Task: estimate the PET-OMat-S+D3(BJ) (machine-learned potential) result for Co2SbAsS2 (P21) (+3% uniaxial strain along [001], other dimensions held).
Answer: lowest zone-centre optic mode frequency (negative when imaginary) 116.5 1/cm

Q: What does r2SCAN+rVV10 give for monoclinic Sn₂TiS₆ (C2/m)?
A: The directionally averaged hole effective mass (harmonic mean) is 0.694 m_e.

Task: estimate the PBEsol result for monoclinic Al₃GaN₄ (Pm).
Answer: transverse acoustic velocity vT in polycrystalline form 5.382 km/s and θD from the mean sound velocity 808.1 K

Q: What does SevenNet-0 (machine-learned potential) give for Ti2AgAl3 (R-3m)?
A: The isotropic shear modulus μ (Hill approximation) is 46.37 GPa, the modulus of elasticity (Hill average) is 122.8 GPa, the C11 is 181.3 GPa, the C12 is 83.47 GPa, the C13 is 78.95 GPa and the C33 is 204.8 GPa.

Task: estimate the MACE-MPA-0 (machine-learned potential) result for trigonal Al₄NP₃ (P3m1).
Answer: B0 102 GPa

Task: estimate the DD-r2SCANH result for orthorhombic lead titanate (Imma).
Answer: calculated min. direct gap 3.419 eV

Task: estimate the LDA result for tetragonal NbTiGe (I4/mmm).
Answer: density of electronic states g(E) within roughly 0.2 eV on either side of the Fermi level 0.585 states/eV per atom

Q: What does PBEsol give for tetragonal Co₂IrTi (P4/mmm)?
A: The mean atomic volume is 12 Å^3/atom.